Calculated properties

SnSi₃ [P3m1], on the lattice of GeSi3 by DFT (LDA) => electronic density of states at the Fermi level N(E_F) 0.126 states/eV per atom
Cs₂MoCdF₆ [Fm-3m] by MACE-MPA-0 (machine-learned potential) => modulus of rigidity (Hill average) 3.98 GPa, E_VRH 11.10 GPa, second-order elastic constant C11 19.72 GPa, second-order elastic constant C12 16.08 GPa, second-order elastic constant C44 6.68 GPa, ν_H 0.393
ZnGaAlO₄ [Imma], -2.4% biaxial strain in the (001) plane by SevenNet-l3i5 (machine-learned potential) => ΔE vs. the undeformed cell 8.631 meV per atom, mean in-plane stress σ_∥ (positive = tensile) -5.754 GPa
Li6CoSb2 [P-62m] by PET-OMat-S (machine-learned potential) => lowest Γ-point phonon frequency excluding acoustic modes (imaginary reported as negative) 12.07 1/cm
HfNF [F-43m] by DFT-PBEsol => formation energy per atom -2.38 eV per atom
calcite-type ScBO3 [R-3c], +2% biaxial strain in the (11-20) plane by DFT-PBE => direction-averaged hole mass m_h (harmonic mean) 1.624 m_0, ΔE vs. the undeformed cell 6.480 meV per atom, mean in-plane stress σ_∥ (positive = tensile) 5.237 GPa
Ta₄BC [I422], +4.5% shear strain between [001] and [100] by LAK => D(E) averaged from about 0.2 eV below to about 0.2 eV above E_F 0.420 states/eV per atom
AlSbP₂F₂ [P2/m] by DFT-PBEsol => atomic volume 18.7 A^3/atom